Simulation summary

At the HSE level, tetragonal MgSc2Ge2 in P4/mbm (remark: doubtful: it includes the strain energy of another functional's geometry) shows a formation energy of -0.78 eV per atom.
According to HSE, orthorhombic RbBeF3 in P212121 has a formation energy of -3.28 eV per atom.
According to r²SCAN, rhombohedral Cs2SnHgBr6 in R-3 has a formation energy of -1.38 eV per atom.
According to GGA-PBEsol, orthorhombic SrScAgTe3 in Cmcm has a formation energy of -1.10 eV per atom.
According to vdW-DF2, orthorhombic Ag7AuSn in Imm2 has a formation energy of 0.02 eV per atom.
At the HSE level, chalcopyrite MgSnAs2 shows a formation energy of -0.41 eV per atom.
At the PET-OMAD-S (machine-learned potential) level, BaY3Ru in P63/mmc shows a formation energy of -0.12 eV per atom.
According to GGA-PBEsol, trigonal GaB2P2Sb in P3m1 has a formation energy of 0.05 eV per atom.
At the HSE level, tetragonal Na2CdSiSe4 in I-42m shows a formation energy of -0.89 eV per atom.
At the rev-vdW-DF2 level, orthorhombic H4Hg2N2BrCl in Pmm2 shows a formation energy of -0.36 eV per atom.
According to r²SCAN+rVV10, rhombohedral NiGaSnSiO6 in R3 (remark: doubtful: it includes the strain energy of another functional's geometry) has a formation energy of -1.89 eV per atom.
According to r²SCAN, monoclinic Rb2TiBr4I2 in C2/m has a formation energy of -1.70 eV per atom.
According to MACE-MPA-0 (machine-learned potential), tetragonal FePt5Zn4 in P4/mmm has a formation energy of -0.50 eV per atom.
According to r²SCAN, orthorhombic samarium scandate in Pnma has a formation energy of -3.68 eV per atom.
According to r²SCAN, Hf2ZrNi2Pd2As4 in Fmm2 has a formation energy of -0.77 eV per atom.
At the rMS-RPBEl level, CoPd5HfGe4 in Amm2 (remark: doubtful: it includes the strain energy of another functional's geometry) shows a formation energy of -0.55 eV per atom.
At the r²SCAN+rVV10 level, hexagonal HfPdNiAl in P63mc shows a formation energy of -0.72 eV per atom.
According to rVV10, monoclinic WMoSe2Te2 in Cm has a formation energy of -0.29 eV per atom.
According to r²SCAN+D3(BJ)-ATM, rhombohedral Cd3Hg2SeTe4 in R3m has a formation energy of -0.41 eV per atom.
At the PET-OMat-S (machine-learned potential) level, BaIrGa2 in R-3m shows a formation energy of -0.48 eV per atom.
According to GGA-PBEsol, trigonal SrMgZnSb2O8 in P3 has a formation energy of -1.81 eV per atom.
According to GGA-PBEsol, triclinic Rb3KThSe4 in P1 has a formation energy of -1.34 eV per atom.
At the GGA-PBEsol level, tetragonal MgCdHgZnS4 in I-4 shows a formation energy of -0.75 eV per atom.
At the r²SCAN level, monoclinic Sc4SbTeS2 in P2/m shows a formation energy of -1.66 eV per atom.